Simulation summary

## scission of the Si-N bond of SiF3-N(SiH3)2 (a Si3N4 model cluster) by NH2O⁻ in aqueous solution, explicit solvation by 3 further H2O, 1 mol dm⁻³ etchant, by an associative mechanism
ωB97M-V/SMD//B3LYP-D4 results
remark: this method missed its lab check; in ωB97M-V/SMD it lies below a neighboring minimum, so is no barrier from that side
relative free energy of TS6 (Si-N scission, 25 °C, isolated reactants = 0): -71.5 kJ mol⁻¹